Calculated properties

C1 N1 Nb1 Zr1 (P3m1) was studied in DFT (PBE), where its average volume per atom equals 11.7 A^3/atom.